Computed values

tetragonal MoSi<sub>2</sub>(110) ∥ α-quartz SiO<sub>2</sub>(0001) (O-terminated) coincidence interface with As on an Si site, substituting for Si 1.8 Å from the interface plane, one solute atom per 1.59 nm², matched at 9:7 surface cells, rotated by 19°, SiO<sub>2</sub> strained by 4.4% and 4% / r2SCAN meta-GGA (remark: not checked against measurements; an idealized interface, with no sites tried inside the SiO2; the partner has distorted) / bulk-to-segregation-site energy difference for the solute, substitutional in bulk MoSi<sub>2</sub> as reference (negative = exothermic segregation) -0.85 eV